| Crystal | Symmetry | System | Functional | Remark | Work function [eV] |
|---|---|---|---|---|---|
| Ca2Ni2Ge | - | (100)-oriented film, about 9 Å thick (on the ordered crystal's own axes) | vdW-DF-cx | - | 1.88 |
| Y2IrNi | #11 | (100) surface plane, 5.2 Å film | PBEsol | - | 2.83 |
| Ti2NiAl | #139 | (100) surface plane, 6.2 Å film | HSEsol | - | 4.15 |
| BiInSb2Te6 | - | Br_Te (next to 1 In and 2 Sb) in a sheet, 1 in 12 | LDA | doubtful | 4.69 |
| Sc5Pt4Ga | P4/mmm | (110) surface, 9.3 Å film | PBEsol | - | 3.79 |
| Nb2Rh2InSb | I-42d | (110) surface, 6.5 Å film | WC | - | 4.01 |
| TiAl3-type VPd3 | - | (100) surface plane, 7.6 Å film | v2-sregTM | not the ground state; doubtful | 4.79 |
| ZrIn3 | #139 | (100) surface plane, 10.6 Å film | MS-B86bl | - | 4.05 |